{"formula": "wurtzite Al0.67Sc0.33N(0001) film sandwiched between two Mo(110) electrodes under short-circuit boundary conditions", "case": "8 cation planes thick, ordered alloy with zigzag chains of the rarer cation, bcc Mo strained to fit the film, abrupt single-domain model, with Hf in place of all the outermost cations at its top interface", "xc": "PBEsol on r2SCAN+rVV10 geometries", "remark": "not checked against measurements; such voltages were far off in lab checks, mostly with the wrong sign", "built-in voltage (top electron barrier minus bottom, at zero displacement field) [V]": -0.16}
{"formula": "wurtzite AlN(0001) film sandwiched between two Pt(111) electrodes under short-circuit boundary conditions", "case": "8 cation planes thick, fcc Pt strained to fit the film, abrupt single-domain model, with 1/3 H added for each outermost cation at its top interface", "xc": "RPBE on r2SCAN+rVV10 geometries", "remark": "not checked against measurements; an electrode reconstructed; such voltages were far off in lab checks, mostly with the wrong sign", "built-in voltage (top electron barrier minus bottom, at zero displacement field) [V]": -0.11}